Simulation summary

hexagonal beryllium (P6₃/mmc)
functional: PBEsol
bulk modulus: 124 GPa
measured: bulk modulus 115 GPa (hcp)

monoclinic Pd₂Cl₅F₃ (Cm)
functional: r²SCAN
remark: doubtful
hole mass (harmonic mean over directions): 3.186 m_e

monoclinic MgCdHgSe₃ (Cm)
functional: r²SCAN
volume: 28.2 Å³/atom

rhombohedral Ge₂AlTaO₆ (R-3m)
functional: HSE06
transverse speed of sound in a polycrystal: 3.737 km/s
elastic Debye temperature: 541.8 K

In3GaAs2Sb2 (Pmm2)
functional: r²SCAN
formation energy: -0.29 eV/atom

tetragonal Rb₂KPdCl₆ (I4/m)
functional: PBEsol
volume: 28.8 Å³/atom

tetragonal FrRb₂TaO₄ (I-42m), +2% biaxial strain in the (001) plane
functional: PET-MAD-S 1.6 (machine-learned potential)
energy relative to the unstrained cell: 2.526 meV/atom
mean in-plane stress, positive in tension: 0.938 GPa

monoclinic PbB₂SO₂F₂ (Cm)
functional: HSE06+BSE
binding energy of the lowest direct exciton: 0.486 eV
energy of the lowest bright exciton: 3.645 eV
refractive index at 589 nm with excitons: 2.266

tetragonal Zn₂CdHgS₄ (P-42m)
functional: PBEsol
volume: 21.9 Å³/atom

hexagonal BaNi₃Li₂ (P6/mmm)
functional: PBEsol
volume: 15.1 Å³/atom

tetragonal VTi₃C₄ (I4/mmm)
functional: GFN1-xTB (tight binding)
lowest optical phonon at the zone centre (negative if imaginary): 248.0 cm⁻¹

Sn3S2Se4 (P3m1), +1% uniaxial strain along [0001], other dimensions held
functional: HSE06+D3(BJ)
remark: without LO-TO splitting
highest zone-center phonon frequency: 338 cm-1